| formula | case | method | remark | result |
|---|---|---|---|---|
| initially bare Si(100), with buckled dimers (p(2×2)), then modified (added Cl: 8.5 per nm²) | recoil ejection of SiCl3 from the surface, kick along the outward normal to the group SiCl3 as a whole, which has 1 Si-Si bond to the surface and whose Si lies 1.35 Å below the highest atom, 1.18 nm² cell at 0 K, one trajectory after a recoil of 3.378 eV | r²SCAN molecular dynamics | may be off, as the trajectory didn't conserve energy well | kinetic energy of the SiCl3 along the normal (at 23.68 fs) 2.81 eV; kinetic energy of the SiCl3 along the normal (at 51.5 fs) 1.88 eV; kinetic energy of the SiCl3 along the normal (at 87.27 fs) 0.90 eV; kinetic energy of the SiCl3 along the normal (at 158.82 fs) 0.10 eV; kinetic energy of the SiCl3 along the normal (at 425.12 fs) 0.03 eV |
| HCl-modified H:Si₀.₅Ge₀.₅(100)-(2×1) (4.9 added HCl/nm², originally one H per dimer atom) | recoil ejection of SiCl3 from the surface, 3.918 eV of recoil energy imparted along the outward normal to the entire SiCl₃ moiety, attached via 1 Si–Ge bond with its Si lying 1.18 Å beneath the topmost atom, 1.22 nm² simulation cell, 0 K, single run | r²SCAN molecular dynamics | - | kinetic energy of the SiCl3 along the normal (at 22.79 fs) 3.26 eV; kinetic energy of the SiCl3 along the normal (at 46.99 fs) 2.32 eV; kinetic energy of the SiCl3 along the normal (at 77.79 fs) 1.39 eV; kinetic energy of the SiCl3 along the normal (at 121.79 fs) 0.56 eV; kinetic energy of the SiCl3 along the normal (at 200.99 fs) 0.14 eV |